First-principles data

full-Heusler Co2MnSi | r²SCAN+rVV10 | calculated VBM–CBM gap 0.0 eV; vs expt.: band gap 0 eV (full-Heusler, metallic, no gap)
(211) rubidium tetrafluoroborate surface [#62] | r2SCAN meta-GGA | E_surf 0.2 J m⁻²
Y5B [#26] | r2SCAN meta-GGA | theoretical density 4.38 g/cm^3 | energy above the lowest-energy combination of other phases 31 meV per atom | cohesion energy 4.59 eV/atom | density of states at the Fermi level 0.77 per eV per atom
TiMnRu2 [#225] | r2SCAN meta-GGA | theoretical density 9.06 g/cm^3 | cohesion energy 5.58 eV/atom | density of states at the Fermi level 0.698 per eV per atom
(110) LiCdZnInTe4 surface [#82] | r2SCAN meta-GGA | E_surf 0.3 J m⁻²
TaNbPd [#129] | r2SCAN meta-GGA | shear elastic modulus 62 GPa | E-modulus 169 GPa
CaCoCrVSe6 [#8] | r2SCAN meta-GGA (remark: the magnetic order is undecided) | magnetic moment per atom 0.4 Bohr magnetons per atom
KBaLaTi2ReO9 [#156] | r²SCAN+U | spin-spiral stabilization energy relative to the most stable collinear configuration 10.8 meV per magnetic atom | spin-spiral rotation angle per unit length 428 ° per nm | spin-spiral period 8 Å | angular deviation δθ from collinearity for the nearest twisted spin pair in the magnetic spiral 60 deg
Tb3Cr3Te4 [#99] | r2SCAN meta-GGA (remark: 4f moments left out; the magnetic order is undecided) | largest atomic magnetic moment 4.02 Bohr magnetons | J_s 0.20 T | Fermi-level spin polarization magnitude 11 % | E(lowest non-FM order) − E(FM) -243 meV per magnetic atom
NbWO4 [P2/c] | r²SCAN+U | atomic volume 12 Å^3/atom
HfRuTe4 [P21/m] | r²SCAN+rVV10 | atomic volume 27 Å^3/atom
BiSnCl5 [#14] | r²SCAN+rVV10 | theoretical density 4.16 g/cm^3 | energy above the lowest-energy combination of other phases 16 meV per atom | cohesion energy 3.01 eV/atom
IrSbTe [#198] | r²SCAN+rVV10 | theoretical density 11.06 g/cm^3 | energy above the lowest-energy combination of other phases -100 meV per atom | cohesion energy 4.78 eV/atom; vs expt.: density 11.2 g/cm³ (pyrite type, 298 K, ordered, X-ray density)
ordered Rb0.5Li0.5CuCl2 [#23] | r²SCAN+rVV10 | bulk modulus 17 GPa
Tl3GaSb4 [#217] | r²SCAN+rVV10 | ΔE_f 0.2 eV/atom
Ga2WN4 [P4122] | r2SCAN meta-GGA | theoretical density 8.26 g/cm^3 | energy above the lowest-energy combination of other phases 276 meV per atom | cohesion energy 4.99 eV/atom